First-principles data

crystal & case & theory & remark & result \\
\hline
Si(001)-2x1:H & reaction SiHCl3(g) + H* → SiHCl2* + HCl(g) (exchange with a surface group; the two bonds swap partners) at a surface Ge atom next to Si, 2.36 nm² cell & transition-state theory on HSE06-D3(BJ)//r2SCAN+rVV10 & not checked against measurements & log10 of the surface reaction rate constant in s⁻¹, starting from the adsorbed state, at 800 °C 4.8; log10 of the surface reaction rate constant in s⁻¹, starting from the adsorbed state, at 1000 °C 6.1 \\
Si(111), with one H on each top Si atom & etch step (*Si)2SiF2 + HF(g) + H2O(g) → (*Si)SiF3 + *SiH + H2O(g) (HF breaking the Si-Si back bond, with H2O as the proton's relay; once the site has reacted with 1 HF), 1.15 nm² cell & transition-state theory on ωB97M-V//r2SCAN+rVV10 with a CCSD(T) cluster correction & r2SCAN+rVV10 missed its lab check on barriers; a lower path may exist & log10 of the surface reaction rate constant in s⁻¹ at 25 °C, from the adsorbed state -16.6; log10 of the surface reaction rate constant in s⁻¹ at 250 °C, from the adsorbed state -5.0; log10 of the surface reaction rate constant in s⁻¹ at 600 °C, from the adsorbed state 1.2 \\
amorphous SiO2 with 4.1 OH per nm² & etch step (*O)2Si(OH)2 + H2O(g) + NH3(g) → (*O)Si(OH)3 + *OH + NH3(g) (H2O breaking the Si-O back bond, with NH3 as the proton's relay; once the site has reacted with 1 H2O), at the Si that starts bonded to O at 1.61, O at 1.63, O at 1.63 and O at 1.63 Å, whose 1.63 Å bond breaks, 1.45 nm² cell & transition-state theory on HSE06-D3(BJ)//r2SCAN+rVV10 with a CCSD(T) cluster correction & r2SCAN+rVV10 missed its lab check on barriers; a higher saddle may lie on the way; one patch of a glass that a learned potential made; one site of one small amorphous model; the products lie above the transition state; the surface is metastable, as it has a lower form & log10 k (k in s⁻¹, reaction from the adsorbed state, 25 °C) -9.2; log10 k (k in s⁻¹, reaction from the adsorbed state, 250 °C) -0.1; log10 k (k in s⁻¹, reaction from the adsorbed state, 600 °C) 4.8 \\